Calculated properties

1. pristine Cu(111), reaction HfCp2Me2 → HfC11H13* + CH3* (HfCp2Me2 = bis(cyclopentadienyl)dimethylhafnium) at a full inhibitor layer of pyridine (bound by pyridine → C5H4N* + ½ H2; 4.7 per nm²), less one molecule per cell,, A = 1.48 nm² per cell: rev-vdW-DF2//r²SCAN+rVV10 (remark: not checked against measurements; a surface atom is drawn up, over an unknown barrier; from a constrained structure, not a true saddle) transition-state energy (relative to the separated reactants) 3.24 eV, activation barrier (from the adsorbed state) 3.84 eV, shift of the transition-state energy by the inhibitor (inhibited less uninhibited surface, each at its best site) 3.18 eV